Simulation summary

When Ga in hcp Ru at the symmetric tilt grain boundary with boundary plane (11-21) and rotation axis [1-100] (areal solute density 1/0.84 nm⁻²) is calculated with PBEsol (remark: only its sign in r2SCAN was checked against measurements), the Δ(2γ_int) per solute atom in the Rice-Wang model, solute in the as-cleaved position (negative = embrittling) is -1.49 eV.

When a free-standing (001) film of 6 cation layers cut from polar orthorhombic (Pca21) Hf0.5Zr0.5O2 (polar axis c, Hf and Zr in alternate planes, 1×2 cell, with 2 × (OH⁻ added on the positive face and H⁺ added on the negative face), doped with 1 Y for Hf and 1 interstitial H per 53 Å² cell, dopants in the outermost cation layer at the polarization's negative face) is calculated with one-shot HSE06 on r2SCAN+rVV10 orbitals and geometries (remark: not checked against measurements), the solution energy, taking up bixbyite Y<sub>2</sub>O<sub>3</sub> and H<sub>2</sub>O and giving off monoclinic HfO<sub>2</sub> is -1.543 eV per Y.

When N substituting for Se next to Cl substituting for Se in zinc selenide (charge 0, atom: N with 4 Zn at 1.92 to 1.99 Å, part of the defect) is calculated with PBEsol ΔSCF on r2SCAN geometries (remark: such values missed their lab check), the N 1s core-level binding energy shift relative to substitutional N on the Se site in charge state -1 is 0.40 eV.

When a Ga atom (bonded to 4 O; 3.97 Å from the defect) at an O vacancy holding one H (charge -1; as H on metal; the missing O was bonded to 1 In and 2 Ga; nearest metals Ga at 1.9 Å, In at 2.0 Å, Ga at 2.5 Å, Zn at 2.7 Å and In at 3.1 Å) in amorphous oxide with a metal composition of In:Ga:Zn = 1:2:1 is calculated with r2SCAN (remark: such values missed their lab check; a learned potential made the glass; metals trap two of the electrons, and in HSE06 such forms are almost never as stable as charge +1; includes a lasting rearrangement of the glass; the sign means little, as η is near 1), the ⁷¹Ga NMR quadrupolar coupling parameter C_Q is -17.8 MHz and the η<sub>Q</sub> is 0.94.

When an O vacancy near the interface of orthorhombic HfO2(100) on amorphous Al2O3 (1.9 Å into the amorphous Al2O3 from interface 2, at a site bonded to 3 Al) is calculated with HISS (remark: one site in one model; not converged with the cell's size; a lower structure may be missing; the same calculation in HSE06 missed its lab check), the E<sub>t</sub> − E<sub>V</sub> (+2/0, o-HfO<sub>2</sub>) is 4.44 eV.

We ran PBE0-D3(BJ)//ωB97X-D3(BJ) on the gas-phase dissociative ionization e⁻ + BBr3(NHMe2) → BBr3 + HNMe2⁺ + 2 e⁻ (remark: not checked against measurements) and found that its thermodynamic energy threshold E<sub>thr</sub> at 0 K is 9.51 eV.

When Ta substituted for one Si atom in the top plane of the Si-terminated C49-TiSi<sub>2</sub>(021) surface (a shortest, c intermediate, b longest axis) is calculated with RPBE on rescaled rev-vdW-DF2 geometries (remark: the same calculation in rev-vdW-DF2 missed its lab check on pure metals; the real surface would probably be partly covered by its own adatoms; metastable, as the impurity lies lower away from the site), the substitutional energy of Ta at the Si site (μ_Ta and μ_Si from the pure solids) is 1.84 eV and the energy of the impurity at this site relative to the same kind of site 5.4 Å deep (negative means more stable here) is 0.46 eV.

We ran optB88-vdW//rev-vdW-DF2 on SiH<sub>2</sub>I<sub>2</sub>(ads) → SiHI<sub>2</sub>(ads) + H(ads) on Si-terminated CoSi<sub>2</sub>(111), iPr-dad-precovered at 0.7 nm⁻² (1.49 nm² cell, iPr-dad: 1,4-diisopropyl-1,4-diazabutadiene) (remark: not checked against measurements) and found that its ΔE of reaction with adsorbates at infinite separation is -1.12 eV.

We ran r2SCAN with semicore states on an O atom (bonded to 3 Ga at 1.85 to 1.91 Å) in a-InGaO (In:Ga = 1:2) (non-defective cell, melt-quench realization 4) (remark: such values missed their lab check; a learned potential made the glass) and found that its nuclear quadrupole coupling constant C_Q of ¹⁷O is 5.41 MHz.

When S substituting for O next to In substituting for Ga in β-gallium oxide (#12) (charge +1, spin 1/2, on the O site with 3 Ga at a mean 1.91 Å and the Ga site with 6 O at a mean 2.00 Å, about C1 symmetry, nucleus: Ga with 6 O at 1.92 to 2.06 Å, 3.17 Å from the atom with the most spin) is calculated with HSE06 (remark: this charge is never the stable one; the isotropic part lacks core polarization), the principal value of A(⁶⁹Ga) closest to zero is -26.5 MHz, the ⁶⁹Ga principal hyperfine coupling constant (second largest in magnitude) is -27.1 MHz and the ⁶⁹Ga principal hyperfine coupling constant (largest in magnitude) is -28.3 MHz.

We ran optB86b-vdW on a bilayer of ZrSSe (S-Zr-Se from the bottom) on ZrSSe (Se-Zr-S from the bottom) sliding from AcB CaB to AcB AbC stacking (sites lettered from the bottom, anions in capitals) (remark: not checked against measurements) and found that its a (fixed at the monolayer value) is 3.708 Å, its change in the electrostatic potential discontinuity, top-side minus bottom-side vacuum is 38.9 mV, its switchable 2D polarization (half the absolute change in out-of-plane dipole moment per unit area) is 0.172 pC/m, its monolayer 2D elastic constant C11 is 72.4 N/m and its monolayer 2D elastic constant C12 is 14.6 N/m.

We ran r2SCAN on an In atom (bonded to 5 O; 3.42 Å from the defect) at interstitial H (charge -1; as H on metal; nearest metals Zn at 1.7 Å, Zn at 1.7 Å, Zn at 3.1 Å, Zn at 3.1 Å and Zn at 3.3 Å) in amorphous oxide with a metal composition of In:Ga:Zn = 1:3:6 (remark: such values missed their lab check, which had only other elements; a learned potential made the glass; usually not the lowest form at this charge; the sign means little, as η is near 1) and found that its ¹¹⁵In NQCC (C_Q) is -183 MHz and its η<sub>Q</sub> is 0.91.